{"formula": "PbInMoF6", "sg": "P-31c", "xc": "r²SCAN+U", "effective density of valence states at 300 K [per cm³]": 3.4e+20, "distance to the next valence band of its spin [eV]": 0.07, "distance to the valence top of the other spin [eV]": 0.46}
{"formula": "Y4N2Te3", "sg": "P21/c", "xc": "r²SCAN+rVV10", "volume [Å³ per atom]": 25.8}